According to PBEsol, the band of the antisymmetric deformation of CH3 bonded to N (mixed with the antisymmetric deformation of CH3 bonded to C; scissor of CH2 bonded to C and N; 4 modes per cell) at the reacting site before the step (O)2Hf(NEtMe)2* + H2O → (O)2Hf(NEtMe)(OH)* + HNEtMe (earlier: Hf(NEtMe)4 binds at O-H and loses NEtMe as HNEtMe, then the grafted group loses NEtMe as HNEtMe to another O-H) on a-SiO$_{2}$ (4.1 OH/nm²) (1.5 nm² supercell) (remark: not checked against measurements; one small patch, and a learned potential made the glass; rough, from few k-points) has an IR intensity per cell summed over both in-plane directions of 29 km/mol.

According to PBEsol, the band of the wag of AsH2 bonded to Si (one mode per cell) at the reacting site after the step AsH3(g) → AsH2* + H* (at an adatom and the nearest rest atom (bare Si and bare Si)) on bare Si(111)-2×2 with adatoms (1.5 nm² supercell) (remark: not checked against measurements; the product may have lower forms) has an IR intensity per cell from the dynamic dipole normal to the surface of 8.0 km/mol.

According to HSE06-D3(BJ), the band of the Ru-C stretch of CH bonded to two C and Ru (2 modes per cell) at the reacting site after the step N-H* + RuCp2 → N-Ru(C5H5)* + CpH on (0001) surface of β-Si$_{3}$N$_{4}$ bearing 6.0 NH$_{2}$ and 6.0 NH per square nanometer (1.5 nm² supercell) (remark: not checked against measurements; the product may have lower forms; less sure, as it couples to atoms that were held) has an IR intensity per cell from the dynamic dipole normal to the surface of 6.3 km/mol.